DFT results

r2SCAN meta-GGA run on layered MoLiO2 (space group R-3m, #166), at 2 GPa (remark: without LO-TO splitting) finished: highest Γ-point phonon frequency = 667 cm-1
r2SCAN meta-GGA run on Pt3W (space group P63/mmc, #194) finished: electronic DOS in a window of about ±0.2 eV centered on the Fermi energy = 0.564 states/eV per atom
HSE06 hybrid DFT run on Rb3Bi3Te2SSe3 (space group Cm) (remark: without LO-TO splitting) finished: highest Γ-point phonon frequency = 214 cm-1
r2SCAN meta-GGA run on Ru3Ta2C2N3 (space group P3m1, #156) finished: enthalpy of formation = 0.04 eV atom⁻¹
r2SCAN meta-GGA run on Ti5TaC3 (space group R3, #146) finished: enthalpy of formation = -0.74 eV atom⁻¹
GGA-PBEsol run on LaAuZnP2 (space group P3m1), on the lattice of LaAuZnAs2 (remark: without LO-TO splitting) finished: highest Γ-point phonon frequency = 249 cm-1
GGA-PBEsol run on Cd2BeSe3 (space group P3m1, #156) (remark: without LO-TO splitting) finished: highest Γ-point phonon frequency = 538 cm-1
MACE-MPA-0 (machine-learned potential) run on KBaRu2O6 (space group Pmmm) finished: polycrystalline shear modulus in the Voigt-Reuss-Hill approximation = 63.16 GPa, VRH Young's modulus = 167.2 GPa, isotropic Poisson ratio (VRH) = 0.324, longitudinal acoustic velocity (polycrystalline average) = 6.300 km s⁻¹, v_t (polycrystal) = 3.216 km s⁻¹, Debye temperature from elastic constants = 457.4 K
HSE06+D3(BJ) run on NbTaCSe2 (space group P3m1, #156) finished: electronic DOS in a window of about ±0.2 eV centered on the Fermi energy = 0.164 states/eV per atom, polycrystalline shear modulus in the Voigt-Reuss-Hill approximation = 75.47 GPa, VRH Young's modulus = 180.0 GPa, elastic tensor component C11 = 305.7 GPa, elastic tensor component C12 = 52.72 GPa, elastic tensor component C13 = 29.17 GPa
MACE-MPA-0 (machine-learned potential) run on AgRb3Br2 (space group I4/mmm, #139) finished: enthalpy of formation = -1.19 eV atom⁻¹
PET-OMAD-S (machine-learned potential) run on Pd3AgTa6 (space group Amm2, #38) finished: K_0 = 192 GPa
r2SCAN meta-GGA run on Al4BNP4 (space group R3m, #160) finished: atomic volume = 16.6 Å^3/atom